bixbyite In2O3 in Ia-3, Ca on In's site, charge +1, spin 1, on the In site with 6 O at a mean 2.18 Å, about Ci symmetry, nucleus: In with 6 O at 2.14 to 2.20 Å, 2.15 Å from the atom with the most spin, mean of 2 alike by PBEsol on HSE06 geometries (remark: a lower, rearranged state exists; the isotropic part lacks core polarization) → Fermi contact hyperfine parameter a of ¹¹⁵In -60.5 MHz, ¹¹⁵In dipolar hyperfine coupling T (A∥ = A$_{iso}$ + 2T) -1.00 MHz
InGaZnO$_4$ in P2/m, complex formed by an O self-interstitial and a Hf-on-In substitution, Ga and Zn ordered in rows, charge 0, spin 1/2, on the In site with 6 O at a mean 2.19 Å, about Cs symmetry, nucleus: In with 6 O at 2.08 to 2.31 Å, 2.08 Å from the atom with the most spin, mean of 2 alike by r2SCAN on HSE06 geometries (remark: this charge is never the stable one; the isotropic part lacks core polarization) → Fermi contact hyperfine parameter a of ¹¹⁵In -98.6 MHz, ¹¹⁵In dipolar hyperfine coupling T (A∥ = A$_{iso}$ + 2T) -1.35 MHz